Calculations on RuIr8 (#139) with SevenNet-0 (machine-learned potential) yield a formation energy of -0.01 eV/atom.